Calculated properties

According to GGA-PBEsol, Al2InGa2As5 (Cm) (-1.2% biaxial strain in the (010) plane) has an energy relative to the unstrained cell of 3.026 meV/atom and a mean in-plane stress, positive in tension of -1.717 GPa.
In the lab, unstrained CuAlTe2 (I-42d) shows a band gap of 2.06 eV. According to TASK, CuAlTe2 (I-42d) (-1.5% biaxial strain in the (100) plane) has a computed band gap of 2.24 eV.
At the MACE-MPA-0 (machine-learned potential) level, VGe3S8 (No. 71) (remark: not the ground state) shows a volume of 19.7 Å³/atom.
According to r2SCAN0, Cd3Hg2Zn3S8 (No. 156) (biaxially strained by -3% in the (0001) plane, cell otherwise fixed) has a computed smallest direct gap of 2.569 eV.
According to r²SCAN, Al5P4Sb (No. 8) (remark: doubtful) has a mean electron effective mass of 0.33 m_e.
At the HSE06+D3 level, NaLiH6PtO6 (No. 143) shows a highest zone-centre vibration of the computed cell of 3684 cm⁻¹ and an energy of mixing from Li2H6PtO6 and Na2H6PtO6 in the P-3 structure of 12.34 meV/atom.
According to HSE, CuAu2Ag6Sn3 (No. 12) has a volume of 18.6 Å³/atom.
At the vdW-DF2 level, Ge3Bi2S6 (No. 160) shows a density of states within about 0.4 eV of the Fermi level of 0.207 states/eV per atom.
At the r²SCAN level, Cu2PS4 (No. 121) (+2.4% equibiaxial strain in (001)) shows a strain normal to the (001) plane of -3.526 %.
At the WC level, Y2Se3 (C2/m) (+3% biaxial strain in the (001) plane, other dimensions held) shows a computed smallest direct gap of 1.641 eV.
At the r²SCAN level, PtMn3B2 (No. 42) shows a formation energy of -0.25 eV/atom.
According to GGA-PBEsol, Pb2Fe2OS2F2 (No. 139) has an elastic constant C13 of 49.21 GPa, an elastic constant C33 of 98.45 GPa, an elastic constant C44 of 31.02 GPa, a largest spin moment on one atom of 2.957 μB, a Poisson's ratio (Hill average) of 0.297 and a longitudinal speed of sound in a polycrystal of 4.075 km/s.
According to r²SCAN, CaZr2Ir2 (No. 69) has a volume of 22.4 Å³/atom.
According to GGA-PBEsol, WRh (No. 51) (remark: without LO-TO splitting) has a highest zone-center phonon frequency of 224 cm-1.
According to GAM, V5Ni (No. 2) has a density of states within about 0.4 eV of the Fermi level of 1.167 states/eV per atom.
At the SevenNet-0+D3(BJ) (machine-learned potential) level, LaPbS2Cl (P21/m) shows a volume of 32.9 Å³/atom.